Calculated properties

Formula	Symmetry	Case	Theory	Remark	Defect formation energy [eV]
rock-salt YSe	Fm-3m	neutral H interstitial, 32-atom cell, Y-rich	DFT-LDA	doubtful: it includes the strain energy of another functional's geometry	-0.3
theta-Al2O3	-	neutral fluorine interstitial (F_{i}), Al-rich limit, 30-atom supercell	DFT (PBE)	-	1.1
MoTaN2	P-3m1, #164	neutral vacant nitrogen site (Va_{N}), 36-atom supercell, referenced to the pure elements	DFT (PBE)	doubtful: it includes the strain energy of another functional's geometry	2.6
Ga2TeSe	-	neutral vacant gallium site (Va_{Ga}) (next to 1 Ga and 3 Se) in a sheet, 36-atom supercell, referenced to the pure elements	PET-OMat-S (machine-learned potential)	-	1.9
Y2Hf2O7	C2/m	neutral Hf vacancy, 33-atom cell, from the pure elements	MACE-MPA-0+D3(BJ) (machine-learned potential)	-	16.0
Al4CdMgO8	F-43m, #216	neutral lithium interstitial (Li_{i}), 28-atom supercell, referenced to the pure elements	DFT (PBE)	-	2.8
NbTaK2O6	Pm, #6	neutral vacant oxygen site (Va_{O}) (site 1 of 5), 30-atom supercell, referenced to the pure elements	MACE-MPA-0 (machine-learned potential)	-	5.2
B3N2P	Cm, #8	neutral vacant boron site (Va_{B}) (site 1 of 6), 36-atom supercell, referenced to the pure elements	DFT (PBEsol)	-	-0.5
CsCl-type RhMg	Pm-3m, #221	neutral vacant rhodium site (Va_{Rh}), Mg-rich limit, 32-atom supercell	PET-MAD-S 1.6 (machine-learned potential)	-	0.3
β-ZrNCl	-	neutral vacant nitrogen site (Va_{N}), 24-atom supercell, referenced to the pure elements	MACE-MPA-0+D3(BJ) (machine-learned potential)	-	3.7
AlGaPAs	Pmm2, #25	neutral vacant phosphorus site (Va_{P}) (site 3 of 3), 24-atom supercell, referenced to the pure elements	SevenNet-l3i5 (machine-learned potential)	doubtful: the cells may differ in a second way, such as a distortion that only some of them made, so their differences needn't come from the stated change	3.2
WReO6	P4/mmm	neutral Re-on-W antisite, 32-atom cell, from the pure elements	DFT (PBE)	doubtful	2.2
TaWMoSi6	Cm	neutral Ta-on-Si antisite (next to 3 Mo, 5 Si and 2 Ta), 27-atom cell, from the pure elements	r2SCAN meta-GGA	-	2.0
MgZn2O3	Cm	neutral Mg vacancy (site 2 of 2), 36-atom cell, from the pure elements	MACE-MPA-0+D3(BJ) (machine-learned potential)	-	7.0
monoclinic HfO2	-	neutral hydrogen interstitial (H_{i}), Hf-rich limit, 24-atom supercell	DFT (PBE)	doubtful: it includes the strain energy of another functional's geometry	2.5
MoW3Se8	Pmm2, #25	neutral vacant selenium site (Va_{Se}) (site 4 of 4), 24-atom supercell, referenced to the pure elements	rev-vdW-DF2	-	3.1
CdMg4SeTe4	R-3m	neutral Li interstitial, 30-atom cell, from the pure elements	rev-vdW-DF2	doubtful: it includes the strain energy of another functional's geometry	-0.6
NiCoSi4	R-3m, #166	neutral vacant silicon site (Va_{Si}) (4-fold site), 24-atom supercell, referenced to the pure elements	DFT (PBE)	-	1.9
fcc Ag	-	neutral nitrogen interstitial (N_{i}), 27-atom supercell, referenced to the pure elements	DFT (PBEsol)	doubtful	3.2
PbSiC2	P3m1, #156	neutral vacant carbon site (Va_{C}) (site 4 of 6), 36-atom supercell, referenced to the pure elements	MACE-MPA-0 (machine-learned potential)	-	2.3
VNbTaN3	P3m1, #156	neutral vacant tantalum site (Va_{Ta}), 24-atom supercell, referenced to the pure elements	SevenNet-l3i5 (machine-learned potential)	-	2.5
MoNbSe4	P-6m2, #187	neutral molybdenum on the selenium site (Mo_{Se}) (next to 3 Mo), 24-atom supercell, referenced to the pure elements	DFT-LDA	doubtful: it includes the strain energy of another functional's geometry	4.7
stishovite (SiO2)	P4_2/mnm, #136	neutral oxygen self-interstitial (O_{i}), O-rich limit, 24-atom supercell	DFT (PBEsol)	-	5.3
Al3Ag2Ni	P4/mmm, #123	neutral hydrogen interstitial (H_{i}), 24-atom supercell, referenced to the pure elements	LAK	doubtful: it includes the strain energy of another functional's geometry	1.3
GeSiCSn	P3m1, #156	neutral vacant tin site (Va_{Sn}), 36-atom supercell, referenced to the pure elements	LAK	doubtful: it includes the strain energy of another functional's geometry	3.6
RuO2	P42/mnm	neutral H interstitial, 24-atom cell, O-rich	DFT (PBE)	doubtful: it includes the strain energy of another functional's geometry	0.1
Ga4As3P	Cm	neutral Ga vacancy (site 2 of 4), 32-atom cell, from the pure elements	MACE-MPA-0 (machine-learned potential)	-	2.8
NbWS2Se2	P3m1, #156	neutral sulfur on the selenium site (S_{Se}) (next to 3 Nb), 24-atom supercell, referenced to the pure elements	DFT (PBE)	doubtful: it includes the strain energy of another functional's geometry	-0.5
Zr3Cu4Si2	P31m	neutral Si interstitial, 27-atom cell, from the pure elements	PET-OMAD-S (machine-learned potential)	-	1.8
PbSi4Ge5	Cm, #8	neutral lead on the silicon site (Pb_{Si}) (site 4 of 4), 30-atom supercell, referenced to the pure elements	DFT (PBEsol)	-	0.8
Sr2NCl	R-3m	neutral Sr vacancy, under +1% of biaxial strain in the (0001) plane, 28-atom cell, from the pure elements	DFT (PBE)	doubtful: it includes the strain energy of another functional's geometry	3.9
ReTiSi	P-62m, #189	neutral rhenium on the silicon site (Re_{Si}) (6-fold site), 27-atom supercell, referenced to the pure elements	AM05	doubtful: it includes the strain energy of another functional's geometry	3.8